Simulation summary

PBE0-D3(BJ)/SMD//B3LYP-D4 run on breaking of the Hf-O bond in a cluster model of HfO2, Hf(OH)3-OHf(OH)3, on reaction with HF2⁻ in the aqueous phase, alternative path (not the lowest found) with the incoming ligand adding to the metal first, 3 extra explicit waters, 1 M etchant (remark: this method missed its lab check; the metal has fewer neighbors than in many solids, so may react far more easily than its film; the metal may hold too few waters; ωB97M-V's barriers on metals are below measured ones; forms with a further bridge, which can be much lower, were left out) finished: ΔG‡ at 25 °C (maximum rise in G from the reactants or any prior minimum) = 43.3 kJ/mol
LC-ωPBE-D3(BJ)/SMD//B3LYP-D4 run on the aqueous cleavage of the W-O bond of WO2(OH)-OWO2OH (a cluster model of WO3) by OH⁻, 6 further explicit waters, etchant at 1 mol/L, hydrolysis (remark: this method missed its lab check; the metal has fewer neighbors than in many solids, so may react far more easily than its film; the metal may hold too few waters; ωB97M-V's barriers on metals are below measured ones; forms with a further bridge, which can be much lower, were left out) finished: ΔG‡ at 25 °C (maximum rise in G from the reactants or any prior minimum) = 17.2 kJ/mol, log10 k (Eyring, per bond, k in s⁻¹, 25 °C, 1 M etchant) = 9.8
PBE0-D3(BJ)/SMD//B3LYP-D4 run on the aqueous cleavage of the Si-Si bond of SiH2(OH)-SiH2F (a cluster model of silicon) by water, 3 further explicit waters, in pure water, associative path (remark: this method missed its lab check) finished: ΔG‡ at 25 °C (maximum rise in G from the reactants or any prior minimum) = 100.6 kJ/mol, log10 of the reaction rate per bond in 1/s from the Eyring equation for pure water at 25 °C = -4.8
r2SCAN-D4/SMD//B3LYP-D4 run on HBr-induced Al–O bond scission in Al(OH)2(H2O)-OSi(OH)3 (a cluster representing aluminum silicate) in water, pathway with the new ligand coordinating to the metal first, 3 additional explicit waters, preformed etchant complex at 1 mol/L (remark: this method missed its lab check; the metal has fewer neighbors than in many solids, so may react far more easily than its film; the metal may hold too few waters; ωB97M-V's barriers on metals are below measured ones; forms with a further bridge, which can be much lower, were left out) finished: ΔG‡ at 25 °C (maximum rise in G from the reactants or any prior minimum) = 59.9 kJ/mol, common logarithm of the transition-state theory (TST) rate per bond per second with 1 molar pre-associated etchant at 25 °C = 2.3